At the transition-state theory on HSE06-D3(BJ)//r2SCAN+rVV10 level, TaCl5 adsorbed on a full inhibitor layer of (dimethylamino)trimethylsilane (bound by SiMe3(NMe2) + H* → SiC3H9* + C2H7N; 0.7 per nm²) on methylated amorphous SiO₂ with 2.8 Si-CH₃/nm² and 1.4 OH/nm² (model of SiOCH) (cell footprint 1.45 nm², gas pressure set to 10 Pa) (remark: not checked against measurements; one patch of a glass that a learned potential made; the slab may have a lower form; with estimated vibrations) shows a log10(equilibrium coverage) of the molecularly adsorbed species at 400 °C, as a fraction of sites and with reactions neglected of -8.3.

At the transition-state theory on r2SCAN+rVV10 level, butanethiol adsorbed on beta-Si₃N₄ (0001) with 6.0 OH and 6.0 NH groups per nm² (cell footprint 1.50 nm², gas pressure set to 10 Pa) (remark: not checked against measurements; the slab has a lower form) shows a log10(equilibrium coverage) of the molecularly adsorbed species at 250 °C, as a fraction of sites and with reactions neglected of -7.8.

At the transition-state theory on rev-vdW-DF2//r2SCAN+rVV10 level, bis(cyclopentadienyl)dimethylhafnium adsorbed on a full inhibitor layer of trimethoxy(propyl)silane (bound by Si(nPr)(OMe)3 + H* → SiC5H13O2* + CH4O; 2.5 per nm²) on amorphous HfO₂ with 6.7×10¹⁴ OH/cm² (cell footprint 1.19 nm², gas pressure set to 10 Pa) (remark: not checked against measurements; one patch of a glass that a learned potential made; with estimated vibrations) shows a log10(equilibrium coverage) of the molecularly adsorbed species at 250 °C, as a fraction of sites and with reactions neglected of -9.0.

At the transition-state theory on optB88-vdW//r2SCAN+rVV10 level, dicarbonyl(cyclopentadienyl)(ethyl)ruthenium adsorbed on a full inhibitor layer of acetic acid (bound by AcOH → C2H3O2* + ½ H2; 7.6 per nm²), less one molecule per cell, on clean (0001) facet of Ru (cell footprint 1.57 nm², gas pressure set to 10 Pa) (remark: not checked against measurements; with estimated vibrations) shows a log10(equilibrium coverage) of the molecularly adsorbed species at 250 °C, as a fraction of sites and with reactions neglected of -8.7.